r2SCAN+rVV10 run on BaAsN in C2/m finished: real dielectric function ε1(633 nm) = 3.1, imaginary part of the dielectric function at 633 nm = 3.4
DFT-r2SCAN run on Zn₃Ga₂Sn in C2/m finished: real dielectric function ε1(633 nm) = -32, imaginary part of the dielectric function at 633 nm = 28
DFT-r2SCAN run on Sc₄GeAs₂S in P2/m finished: real dielectric function ε1(633 nm) = 7.5, imaginary part of the dielectric function at 633 nm = 13
DFT-r2SCAN run on La₂Pd₂In₃ in C2/m finished: real dielectric function ε1(633 nm) = -6.9, imaginary part of the dielectric function at 633 nm = 19
DFT-r2SCAN run on Ca₂Ag₃Sn₂ in C2/m finished: real dielectric function ε1(633 nm) = -4.0, imaginary part of the dielectric function at 633 nm = 18
r2SCAN+rVV10 run on La2Al2I in P63/mmc finished: real dielectric function ε1(633 nm) = -0.13, imaginary part of the dielectric function at 633 nm = 14
DFT-r2SCAN run on HfNbAs in Pnma finished: real dielectric function ε1(633 nm) = 5.0, imaginary part of the dielectric function at 633 nm = 23
DFT-r2SCAN run on Mg3Rh2Zn in Cmmm finished: real dielectric function ε1(633 nm) = -9.4, imaginary part of the dielectric function at 633 nm = 14
DFT-r2SCAN run on Hf₂Pt₂Au in P4/mbm finished: real dielectric function ε1(633 nm) = 0.39, imaginary part of the dielectric function at 633 nm = 12
DFT-r2SCAN run on hexagonal MnNiGa finished: real dielectric function ε1(633 nm) = -0.87, imaginary part of the dielectric function at 633 nm = 18
DFT-r2SCAN run on ErPd₃S₄ in Pm3̄n finished: real dielectric function ε1(633 nm) = 13, imaginary part of the dielectric function at 633 nm = 13
DFT-r2SCAN run on YPdSn₃ in I4mm finished: real dielectric function ε1(633 nm) = -2.3, imaginary part of the dielectric function at 633 nm = 32